When Pnma Nb2C(011) on P21/c Ca3WO6(001) is calculated with r2SCAN+rVV10 with HSE06 band edges (remark: this method failed a lab check: a barrier's change between two metals on one substrate), the electron Schottky barrier is 0.599 eV and the hole Schottky barrier is 4.02 eV. We ran r2SCAN+rVV10 with HSE06 band edges on Fm-3m Au(100) on Ia-3 AgSbF6(100), fit 3 (remark: this method failed a lab check: a barrier's change between two metals on one substrate) and found that its electron Schottky barrier is 1.10 eV and its hole Schottky barrier is 2.24 eV. When a film of Fm3̄m Ag(100) on I4/mmm Ca₄As₂O(001) is calculated with r2SCAN+rVV10 with HSE06 band edges (remark: this method failed a lab check: a barrier's change between two metals on one substrate), the electron Schottky barrier is 0.501 eV and the hole Schottky barrier is 1.36 eV. When Fm-3m Ca(100) on R-3m CaGa2As2(10-14) is calculated with r2SCAN+rVV10 with HSE06 band edges (remark: this method failed a lab check: a barrier's change between two metals on one substrate), the electron Schottky barrier is 0.589 eV and the hole Schottky barrier is -0.186 eV. We ran r2SCAN+rVV10 with HSE06 band edges on a film of Fm3̄m NbN(100) on Pm3̄m BaZrO₃(100) (remark: this method failed a lab check: a barrier's change between two metals on one substrate) and found that its electron Schottky barrier is 0.226 eV and its hole Schottky barrier is 4.45 eV. When Rh(111) on NaTaO3(001) (orthorhombic perovskite structure) is calculated with r2SCAN+rVV10 with HSE06 band edges, the electron Schottky barrier is 0.733 eV. We ran r2SCAN+rVV10 with HSE06 band edges on P6/mmm YSi2(10-11) on Pnna GeAsSe(001) (remark: this method failed a lab check: a barrier's change between two metals on one substrate) and found that its electron Schottky barrier is 0.528 eV and its hole Schottky barrier is 1.75 eV. We ran r2SCAN+rVV10 with HSE06 band edges on a film of P4/mmm Sr₂Nb₅O₉(001) on P4/nmm BaHfN₂(001) (remark: this method failed a lab check: a barrier's change between two metals on one substrate) and found that its electron Schottky barrier is 0.278 eV and its hole Schottky barrier is 1.86 eV. When the single-layer GaS/NbSe₂ interface is calculated with r2SCAN+rVV10 with HSE06 band edges (remark: this method failed a lab check: a barrier's change between two contacts, against spectra), the electron Schottky barrier is 2.02 eV and the hole Schottky barrier is 1.25 eV. We ran r2SCAN+rVV10 with HSE06 band edges on a film of Fm3̄m Au(110) on Cmc2₁ Si₂N₂O(110), fit 3 (remark: this method failed a lab check: a barrier's change between two metals on one substrate) and found that its electron Schottky barrier is 4.56 eV and its hole Schottky barrier is 2.09 eV. When a film of Fm3̄m LaSe(100) on R3̄m KNdS₂(101̄4) is calculated with r2SCAN+rVV10 with HSE06 band edges (remark: this method failed a lab check: a barrier's change between two metals on one substrate; 4f levels left out), the electron Schottky barrier is 0.307 eV and the hole Schottky barrier is 2.77 eV. We ran r2SCAN+rVV10 with HSE06 band edges on a film of Fm3̄m Cu(110) on C2/m AlNbO₄(001) (remark: this method failed a lab check: a barrier's change between two metals on one substrate) and found that its electron Schottky barrier is 0.368 eV and its hole Schottky barrier is 4.75 eV. We ran r2SCAN+rVV10 with HSE06 band edges on a film of Pm3̄m TaIr₃(100) on Fm3̄m LaP(100) (remark: this method failed a lab check: a barrier's change between two metals on one substrate) and found that its electron Schottky barrier is -0.334 eV and its hole Schottky barrier is 0.408 eV. We ran r2SCAN+rVV10 with HSE06 band edges on a film of Pm3̄m NiAl(110) on I4₁/a SrAu₂O₄(110) (remark: this method failed a lab check: a barrier's change between two metals on one substrate) and found that its electron Schottky barrier is 0.931 eV and its hole Schottky barrier is 2.20 eV. As measured, Cu on AlSb has a Schottky barrier for holes of 0.44 eV (p-type). We ran r2SCAN+rVV10 with HSE06 band edges on a film of Fm3̄m Cu(110) on F4̄3m AlSb(110) (remark: this method failed a lab check: a barrier's change between two metals on one substrate) and found that its electron Schottky barrier is 0.879 eV and its hole Schottky barrier is 0.675 eV. We ran r2SCAN+rVV10 with HSE06 band edges on a film of I4/mmm Pt₂Si(100) on I4̄ Cu₂ZnSnSe₄(100) (remark: this method failed a lab check: a barrier's change between two metals on one substrate) and found that its electron Schottky barrier is 0.282 eV and its hole Schottky barrier is 0.482 eV.